Crystal & System & Method & Remark & Segregation energy from the film's middle (negative if favorable) [eV per Zr] \\
\hline
free-standing HfO2 slab (parent phase: polar orthorhombic Pca21, orientation: (100), cation layers: 6) & polarization along c, 1×2 supercell, unpassivated, 1 Zr on Hf sites per 51 Å², in the surface cation layer & one-shot HSE06 on r2SCAN+rVV10 orbitals and geometries & the same calculation in r2SCAN+rVV10 missed its lab check & -0.107 \\
a free-standing (111) film of 6 cation layers cut from cubic (fluorite, Fm-3m) CeO2 & 1×2 cell, bare, doped with 1 Zr for Ce per 102 Å² cell, dopants in the second cation layer & PBEsol on r2SCAN+rVV10 geometries & the same calculation in r2SCAN+rVV10 missed its lab check & -0.023 \\